First-principles data

DFT (r2SCAN) run on a-In–Ga–Zn–O with cation ratio In:Ga:Zn = 1:4:1, H atom (neighbours Ga at 1.87 Å (which has 4 O); nearest O at 2.55 and 2.75 Å; H at 0.908 Å) at an O vacancy holding two H (charge +1; as H2; the missing O was bonded to 1 In and 2 Ga; nearest metals Ga at 2.1 Å, In at 2.5 Å, Ga at 2.6 Å, Ga at 2.9 Å and Ga at 3.4 Å) (remark: not checked against measurements; a learned potential made the glass; this form is never the stable one in HSE06) finished: isotropic ¹H hyperfine coupling = 270 MHz, principal ¹H hyperfine value (smallest in size) = 258 MHz, principal ¹H hyperfine value (middle in size) = 259 MHz, principal ¹H hyperfine value (largest in size) = 292 MHz
HSE06 on r²SCAN geometries run on Ga-Zn-O in the amorphous phase (Ga:Zn at. ratio 5:1), H atom (neighbours Ga at 2.04 Å (which has 4 O), Ga at 2.14 Å (4 O); nearest O at 2.00 and 2.09 Å) with the most spin in its sphere at interstitial H (charge 0; as H on metal; nearest metals Ga at 2.0 Å, Ga at 2.1 Å, Ga at 2.3 Å, Ga at 2.5 Å and Ga at 3.0 Å) (remark: a learned potential made the glass; this form is never the stable one in HSE06) finished: isotropic ¹H hyperfine coupling = 1126 MHz, principal ¹H hyperfine value (smallest in size) = 1118 MHz, principal ¹H hyperfine value (middle in size) = 1125 MHz, principal ¹H hyperfine value (largest in size) = 1133 MHz
DFT (r2SCAN) run on a-In–Ga–Zn–O with cation ratio In:Ga:Zn = 2:3:1, H atom (neighbours Zn at 1.76 Å (which has 5 O); nearest O at 2.26 and 2.46 Å) with the most spin in its sphere at interstitial H (charge 0; as H on metal; nearest metals Zn at 1.8 Å, Ga at 2.6 Å, Ga at 2.7 Å, Ga at 2.9 Å and Zn at 3.1 Å) (remark: a learned potential made the glass; this form is never the stable one in HSE06) finished: isotropic ¹H hyperfine coupling = 1039 MHz, principal ¹H hyperfine value (smallest in size) = 1035 MHz, principal ¹H hyperfine value (middle in size) = 1038 MHz, principal ¹H hyperfine value (largest in size) = 1043 MHz
DFT (r2SCAN) run on amorphous InGaZnO4 of low density (4.75 g/cm³), H atom (neighbours Ga at 1.63 Å (which has 3 O), Zn at 1.74 Å (3 O); nearest O at 2.71 and 2.77 Å) at an O vacancy holding one H (charge 0; as H on metal; the missing O was bonded to 2 Ga and 1 Zn; nearest metals Zn at 1.7 Å, Ga at 1.7 Å, Ga at 2.7 Å, Ga at 3.6 Å and In at 3.8 Å) (remark: not checked against measurements; a learned potential made the glass; it may ionize in a larger cell; this form is never the stable one in HSE06) finished: isotropic ¹H hyperfine coupling = 9.9 MHz, principal ¹H hyperfine value (smallest in size) = 9.0 MHz, principal ¹H hyperfine value (middle in size) = 9.4 MHz, principal ¹H hyperfine value (largest in size) = 11.4 MHz
HSE06 on r²SCAN geometries run on Ga-Zn-O in the amorphous phase (Ga:Zn at. ratio 2:1), H atom (neighbours Ga at 1.63 Å (which has 3 O), Ga at 1.84 Å (3 O); nearest O at 2.65 and 2.76 Å) at an O vacancy holding one H (charge 0; as H on metal; the missing O was bonded to 3 Ga; nearest metals Ga at 1.6 Å, Ga at 1.9 Å, Ga at 2.1 Å, Ga at 3.6 Å and Ga at 3.6 Å) (remark: not checked against measurements; a learned potential made the glass; this form is never the stable one in HSE06) finished: isotropic ¹H hyperfine coupling = 115 MHz, principal ¹H hyperfine value (smallest in size) = 104 MHz, principal ¹H hyperfine value (middle in size) = 107 MHz, principal ¹H hyperfine value (largest in size) = 134 MHz
LAK on r²SCAN geometries run on Ga-Zn-O in the amorphous phase (Ga:Zn at. ratio 1:1), H atom (neighbours Ga at 1.60 Å (which has 3 O), Ga at 1.97 Å (4 O); nearest O at 2.30 and 2.52 Å) at an O vacancy holding one H (charge 0; as H on metal; the missing O was bonded to 3 Ga; nearest metals Ga at 1.8 Å, Ga at 1.9 Å, Ga at 2.3 Å, Zn at 3.1 Å and Zn at 3.2 Å) (remark: not checked against measurements; a learned potential made the glass; this form is never the stable one in HSE06) finished: isotropic ¹H hyperfine coupling = 5.7 MHz, principal ¹H hyperfine value (smallest in size) = 3.7 MHz, principal ¹H hyperfine value (middle in size) = 4.7 MHz, principal ¹H hyperfine value (largest in size) = 8.8 MHz
LAK on r²SCAN geometries run on a-In–Ga–Zn–O with cation ratio In:Ga:Zn = 1:3:2, H atom (neighbours Ga at 1.71 Å (which has 3 O), In at 1.99 Å (5 O); nearest O at 2.65 and 2.70 Å) at an O vacancy holding one H (charge 0; as H on metal; the missing O was bonded to 1 In and 2 Ga; nearest metals Ga at 1.6 Å, Ga at 1.9 Å, In at 2.5 Å, Zn at 3.3 Å and In at 3.5 Å) (remark: not checked against measurements; a learned potential made the glass; it may ionize in a larger cell; this form is never the stable one in HSE06) finished: isotropic ¹H hyperfine coupling = 154 MHz, principal ¹H hyperfine value (smallest in size) = 146 MHz, principal ¹H hyperfine value (middle in size) = 148 MHz, principal ¹H hyperfine value (largest in size) = 170 MHz